Calculated properties

clean W(110) surface versus an a-SiO<sub>2</sub> surface with 4.1 OH groups per nm², initial uptake of isopropoxodimethylaluminium after the inhibitor acetic acid (100 Pa; a layer with a one-molecule gap in each cell wherever it stays), precursor at 10 Pa by transition-state theory on r2SCAN+rVV10 (no better than guessing on published processes) (remark: this method missed its lab check on sticking probabilities; first steps on ideal surfaces, not a film's selectivity; one patch of a glass that a learned potential made; the reference surface relaxed to a lower form; the slab has a lower form; this approach missed its lab check on selectivity; uptake on W(110) is rough) -> log10 of the W(110)/SiO<sub>2</sub> uptake rate ratio at 150 °C -17.0, log10 of the W(110)/SiO<sub>2</sub> uptake rate ratio at 250 °C -15.1
amorphous SiO<sub>2</sub> surface with Si-CH<sub>3</sub> species at an areal density of 4.1 nm⁻², F atom (bonded to Si of the surface) of reacted XeF2 (split into Xe (with no bond to the surface), CH3F (with CH3 from the slab, with no bond to the surface) and F (on Si)), coverage 0.69 per nm² by r2SCAN ΔSCF on r2SCAN+rVV10 geometries (remark: not checked against measurements; one small patch, and a learned potential made the glass; other products may be lower) -> F 1s core-level shift with respect to Xe-bound F in gaseous XeF<sub>2</sub> 0.26 eV, initial-state contribution to the F 1s core-level shift relative to F bonded to Xe in gas-phase XeF<sub>2</sub> -0.16 eV, final-state relaxation contribution to the F 1s chemical shift from fluorine bonded to xenon in the free XeF<sub>2</sub> molecule 0.42 eV
gas-phase bond fission of CHF<sub>2</sub>Cl yielding CF<sub>2</sub>Cl + H by B2GP-PLYP-D3(BJ)//ωB97X-D3(BJ) (remark: not checked against measurements) -> ΔE<sub>diss</sub>(0 K) 4.21 eV
4H-carborundum (P6<sub>3</sub>mc), (Al<sub>Si</sub> + F<sub>i</sub>) complex, 4H polytype, charge 0, Cs symmetry, local vibrational mode: the 3rd highest of 4, mostly of atoms other than the defect's F and Al, in a phonon gap by DFT-r2SCAN (remark: its lab check passed, but had no case like this) -> harmonic vibrational frequency 703 1/cm, harmonic frequency with ¹³C replacing one ¹²C atom 2.36 Å from the defect's Al 685 1/cm
amorphous InGaZnO_x (In/Ga/Zn molar ratio 1/4/1), O atom (bonded to 2 In and 1 Ga; 2.87 Å from the defect) at interstitial H (charge -1; as a hydroxyl; nearest metals Ga at 2.6 Å, In at 2.7 Å, In at 2.8 Å, In at 2.9 Å and Zn at 2.9 Å) by HSE06 on r2SCAN geometries (remark: such values missed their lab check; a learned potential made the glass; metals trap two of the electrons, and in HSE06 such forms are almost never as stable as charge +1; includes a lasting rearrangement of the glass) -> ¹⁷O quadrupole coupling C_Q (eQV_zz/h) 5.08 MHz
polar Pca2₁ Hf<sub>0.5</sub>Zr<sub>0.5</sub>O<sub>2</sub> containing Lu on 6.25% of cation sites together with compensating O-site vacancies on 1.56% of O sites, (111) film at +2% biaxial strain, one quasi-random Hf15Zr15Lu2O63 cell by DFT-r2SCAN (remark: not checked against measurements) -> mean static dielectric constant at fixed strain 26.8, static relative permittivity ε<sub>r</sub> along the film normal at constant strain 25.0, direction-averaged optical permittivity 4.79, ε<sub>a</sub> at fixed strain (static, long axis) 21.5, constant-strain static dielectric constant, b-axis component 28.3, static relative permittivity ε<sub>r</sub> along the polar c-axis at constant strain 30.7
gas-phase reaction [AlI3]2 → 2 AlI3 by CCSD(T)//PBE0-D3(BJ) -> dissociation enthalpy ΔH at 298 K 102.4 kJ/mol
the gas-phase dissociative ionization e⁻ + TiMeF2 → TiF2 + CH3⁺ + 2 e⁻ by ωB97M-V//ωB97X-D3(BJ) (remark: not checked against measurements) -> thermodynamic energy threshold E<sub>thr</sub> at 0 K 12.50 eV
the reaction CNC(CH3)NC* + O* → CNC(CH2)NC* + OH* on Co(0001) by harmonic transition-state theory on rev-vdW-DF2 (remark: this method missed its lab check on barriers) -> log₁₀(k<sub>1</sub>/s⁻¹), forward step, per site with θ = 1 for each adsorbed reactant, T = 200 °C -1.0, log₁₀(k<sub>1</sub>/s⁻¹), forward step, per site with θ = 1 for each adsorbed reactant, T = 300 °C 1.2, log₁₀(k<sub>1</sub>/s⁻¹), forward step, per site with θ = 1 for each adsorbed reactant, T = 400 °C 2.8, 300 °C reverse rate constant per site at unit coverages, log10(k/s⁻¹) 9.2
perovskite BaTiO<sub>3</sub> with 2 substitutional Y_Ba and 1 V_Ba in 8 formula units, lowest arrangement found, stress-free, space group P4mm, pseudocubic axes a ≤ b ≤ c by DFT (LDA) (remark: not checked against measurements; functionals give different forms of the perovskite cell) -> lattice parameter along the a axis 3.833 Å, b-axis length 3.833 Å, lattice constant c 4.096 Å, V per formula unit 60.18 Å³, mean bridging-anion bond angle between neighbouring octahedra 161.6 °
gas-phase dissociation SnHEt⁻ → SnEt + H⁻ by ωB97M-V//ωB97X-D3(BJ) (remark: not checked against measurements) -> energy change on dissociation at 0 K 2.80 eV
pristine Mo(110) surface, reaction Si2H6 → SiH3* + SiH3* (dissociative adsorption), 1.12 nm² cell by RPBE//r2SCAN+rVV10 (remark: not checked against measurements) -> reactant adsorption energy (negative if bound) -3.23 eV, E(product) − E(separated reactants) -3.50 eV
dissociative ionization of gaseous Si<sub>2</sub>H<sub>5</sub> into SiH<sub>3</sub>SiH + H⁺ + 2 e⁻ by electron impact by CCSD(T)//ωB97X-D3(BJ) (remark: not checked against measurements) -> thermodynamic energy threshold E<sub>thr</sub> at 0 K 16.61 eV
perovskite CaTiO3 with 3 Zr for Ti in 8 formula units, one quasi-random cell, stress-free, space group P1, pseudocubic axes a ≤ b ≤ c by DFT (LDA) (remark: not checked against measurements; includes local shifts around the defects) -> mean polar displacement Δ_Ti along a 0.043 Å, site-averaged Ti polar displacement δ<sub>b</sub> 0.024 Å, mean polar displacement Δ_Ti along c 0.034 Å
As(HO<sub>2</sub>)<sub>3</sub>(OH)<sub>3</sub>⁻ (aq), octahedral, singlet, ligand bound by 3 O, protonated at O ×3; ligand, in any protonation state: peroxide by ωB97M-V/SMD//B3LYP-D4 with no outer waters -> ε<sub>HOMO</sub> -9.903 eV, orbital energy of the possibly diffuse LUMO 0.768 eV, continuum solvation free energy ΔG<sub>solv</sub> -313.9 kJ/mol, molecular dipole moment referenced to the center of mass 3.57 D
clean Si(001)-(2×1) with one subsurface P atom just below the reaction site, reaction BH3(g) → BH2* + H* (dissociative adsorption) at the two atoms of one dimer (bare Si and bare Si), 2.36 nm² cell by r2SCAN+rVV10 -> B-Si bond length of the newly formed bond in the product 1.95 Å, H-Si bond length of the newly formed bond in the product 1.50 Å
amorphous InGaZnO<sub>4</sub> with a low mass density of 5.53 g cm⁻³, O atom (bonded to 3 In and 1 Zn at 1.96 to 2.28 Å), defect-free, quenched sample 2 by DFT-r2SCAN (remark: such values missed their lab check; a learned potential made the glass) -> ¹⁷O quadrupole coupling C_Q (eQV_zz/h) 2.66 MHz, asymmetry parameter η of the electric field gradient tensor 0.46
Ca-Ag compound CaAg (Cmcm), r2SCAN structure, axes a < c < b by LAK -> ballistic conductance per unit area across the (001) plane 0.646 ×10¹⁵ S/m², ballistic conductance per unit area across the (100) plane 0.458 ×10¹⁵ S/m², ballistic conductance per unit area across the (010) plane 0.510 ×10¹⁵ S/m², ballistic conductance per unit area across the (110) plane 0.481 ×10¹⁵ S/m², ballistic conductance per unit area across the (101) plane 0.600 ×10¹⁵ S/m², ballistic conductance per unit area across the (011) plane 0.640 ×10¹⁵ S/m²
cubic boron monoarsenide, F<sub>As</sub>, charge -1, 1 unpaired electron, F relaxed off the site, no free-carrier scattering, 1e20 defects/cm³, 300 K, relaxation-time approximation by r2SCAN + T-matrix and Boltzmann transport (remark: this method missed its lab check on dopants that give free carriers; leaves out scattering by the defect's spin or reorientation) -> cut-off frequency below which phonon modes account for 50% of the lattice heat conduction 1.9 THz, cutoff phonon mean free path for 50% accumulation of κ<sub>lat</sub> 500 nm
the gas-phase reaction HfI4 + H2S → HfI3(SH) + HI by PBE0-D3(BJ) (remark: not checked against measurements; the barrier from the reactants' complex may be much higher) -> ΔH‡ (298 K), one step, relative to separated reactants 50.6 kJ/mol, activation entropy at 298 K and 1 bar for a single step, relative to separated reactants -131 J/(mol K)
Si at the Σ7 (321)[-111] symmetric tilt grain boundary in fcc Rh, substituting for Rh, 3.7 solute atoms per nm² by PBEsol + Landauer transport (remark: the same calculation in r2SCAN missed its lab check on pure metals' clean boundaries; the solute changed the boundary's structure; may not be converged) -> Δγ<sub>GB</sub> (specific resistance change from the clean GB) -0.047 fΩ m², Sharvin-corrected specific resistance 0.459 fΩ m², mean electron reflection probability 51.3 %, area-normalized Landauer conductance 1.117 ×10¹⁵ S/m²
clean tungsten (110) surface, inhibitor layer of CF3C2H4SH (bound by CF3C2H4SH → C3H4SF3* + ½ H2), 1.48 nm² cell by RPBE//r2SCAN+rVV10 (remark: r2SCAN+rVV10 missed its lab check on layers' densities and losses; its electronic state is in doubt) -> differential reaction energy per molecule between coverages of 4 and 4.7 nm⁻² -1.14 eV, differential reaction energy per molecule between coverages of 4.7 and 5.4 nm⁻² 1.10 eV, differential reaction energy per molecule between coverages of 5.4 and 6.1 nm⁻² 0.72 eV, differential reaction energy per molecule between coverages of 6.1 and 6.7 nm⁻² 7.25 eV
oxidative addition Rh(CH<sub>2</sub>CHCH<sub>2</sub>)(CO)<sub>2</sub>(g) + HCl(g) → RhH(CH<sub>2</sub>CHCH<sub>2</sub>)Cl(CO)<sub>2</sub>(g) by transition-state theory with Eckart tunneling on CCSD(T)//ωB97X-D3(BJ) (remark: the same calculation in ωB97M-V missed its lab check on rates; may be far slower at low pressure; its basis overbinds saddles with such heavy atoms, so the barrier is probably too low) -> log10 k at 100 °C (high-pressure limit, k in cm³ molecule⁻¹ s⁻¹) -21.1, log10 k at 200 °C (high-pressure limit, k in cm³ molecule⁻¹ s⁻¹) -19.4, log10 k at 300 °C (high-pressure limit, k in cm³ molecule⁻¹ s⁻¹) -18.3, log10 k at 400 °C (high-pressure limit, k in cm³ molecule⁻¹ s⁻¹) -17.5
adsorbate-free Ir(111), surface Ir atom (bonded to H and 9 Ir, and to Ge of the adsorbate; 0.1 Å above the adsorbate-free surface's top heavy atom; one of 3 alike) beside reacted GeH4 (split into GeH (on Ir) and 3 × H (on Ir)), coverage 0.98 per nm² by r2SCAN on r2SCAN+rVV10 geometries (remark: other products may be lower) -> ground-state q<sub>Bader</sub>(Ir) -0.18 e, Ir Bader charge (core-hole state, incl. hole charge) -0.31 e, highest minus lowest initial-state Ir 4f7/2 core-level shift (CLS) among like atoms 0.14 eV